Computed values

Compound & System & Theory & Remark & Solute-induced increase in specific grain boundary resistance [fΩ m²] & RA [fΩ m²] & Mean electron reflection probability [%] & Landauer–Büttiker conductance per unit area [×10¹⁵ S/m²] \\
\hline
aluminum at a Σ7 (321)[$\bar{1}$11] symmetrical tilt grain boundary in face-centered cubic copper & sitting substitutionally on Cu positions, solute excess counted as 4.18 solute atoms per nm² & PBEsol + Landauer transport & the same calculation in r2SCAN missed its lab check on pure metals' clean boundaries; may not be converged & 0.035 & 0.190 & 17.9 & 0.9405 \\